At the DFT (r2SCAN) level, C vacancy at the pure-edge threading dislocation with b = a in SiC (#186) (polytype 4H, 1/3⟨11-20⟩(1-100) slip system, ξ = [0001], minimum-energy core among those found, linear defect density of 1 per 10.1 Å) shows a distance of the lowest-energy site from the dislocation core centre, charge state 0 of 2.0 angstrom and an excess Voronoi volume of its most stable site in the clean dislocation core, for charge state 0 of 17.8 %.
According to DFT (r2SCAN), an O atom (bonded to 2 Ga and 1 Zn; 3.06 Å from the defect) at interstitial H (charge -1; as H on metal; nearest metals Ga at 1.7 Å, Zn at 1.7 Å, Ga at 3.0 Å, In at 3.3 Å and Ga at 3.4 Å) in glassy InGaZnO<sub>4</sub> (remark: such values missed their lab check; a learned potential made the glass; the structure isn't a minimum in HSE06; usually not the lowest form at this charge; the sign means little, as η is near 1) has an oxygen-17 quadrupolar coupling C_Q of 3.33 MHz and a quadrupolar asymmetry of 0.96.
According to r2SCAN-D4//ωB97X-D3(BJ), dissociative ionization of gaseous MoOBr<sub>4</sub> into MoOBr<sub>3</sub> + Br⁺ + 2 e⁻ by electron impact (remark: not checked against measurements) has a thermodynamic threshold (T = 0 K) of 13.46 eV.
At the harmonic transition-state theory on rev-vdW-DF2 level, *C<sub>2</sub>H<sub>4</sub> + *O → *CH<sub>2</sub>CH + *OH on Ru(0001) (remark: this method missed its lab check on barriers) shows a lg(k<sub>f</sub>/s⁻¹) at 200 °C, site-normalised, unit coverages of -0.7, a lg(k<sub>f</sub>/s⁻¹) at 300 °C, site-normalised, unit coverages of 1.8, a lg(k<sub>f</sub>/s⁻¹) at 400 °C, site-normalised, unit coverages of 3.5 and a log10 of the reverse rate constant in s⁻¹ at 300 °C, per site at unit coverages of 4.8.